Calculated properties

r2SCAN+rVV10 predicts that MgCe2K2Se6 (#12) has a hole mass along the b-axis of 1.8 m_e, a valence-band hole effective mass at an angle of 4° to a of 2.1 m_e and a hole effective mass at 4° from the c* axis of 14 m_e.
r2SCAN+rVV10 gives C36H34N4O4 (#2) a volume of 8.9 Å^3/atom.
r2SCAN gives Ni2CoTi6 (#38) a R(450 nm) of 55 %, a R(550 nm) of 52 %, a R(633 nm) of 52 % and a R(650 nm) of 51 %.
r2SCAN+rVV10 predicts that Ag2Te3Se4 (#15) has a 4p-projected electron count per Se site in the occupied bands of 4.4 and a normalized first moment of the occupied Se 4p projected density of states about E_F of -2.98 eV.
r2SCAN+U predicts that LaUCl6 (P-6) has a hull distance of 0.0 meV per atom and a calculated density of 4.58 g cm⁻³.
r2SCAN predicts that OsRa3O6 (#87) has a 5d-projected electron count per Os site in the occupied bands of 5.0, a normalized first moment of the occupied Os 5d projected density of states about E_F of -5.12 eV, a 2p-projected electron count per O site in the occupied bands of 5.1 and a normalized first moment of the occupied O 2p projected density of states about E_F of -3.20 eV.
r2SCAN+rVV10 gives BeRb2Cs2Sb2 (#166) a volume of 46.9 Å^3/atom.
r2SCAN predicts that MgLaSi (#12) has a R(450 nm) of 51 %, a R(550 nm) of 52 %, a R(633 nm) of 53 % and a R(650 nm) of 53 %.